Calculated properties

r2SCAN, static, by perturbation theory gives tetragonal PbGa2S4 in #82 a d_powder(ω = 0) of 7.38 pm/V and a largest zero-frequency second-harmonic coefficient d for co-polarized fields of 10.09 pm/V.
r2SCAN, static, by perturbation theory predicts that tetragonal ZnAu2Cl4 in #82 has a d_powder(ω = 0) of 11.12 pm/V and a zero-frequency NLO coefficient d for co-polarized fields, maximized over direction of 15.20 pm/V.
r2SCAN, static, by perturbation theory predicts that trigonal Pb2GeF6 in #157 has a d_powder(ω = 0) of 1.34 pm/V and a zero-frequency NLO coefficient d for co-polarized fields, maximized over direction of 2.68 pm/V.
r2SCAN, static, by perturbation theory predicts that hexagonal AgTiO(BO3) in #173 has a d_powder(ω = 0) of 12.41 pm/V and a zero-frequency NLO coefficient d for co-polarized fields, maximized over direction of 18.71 pm/V.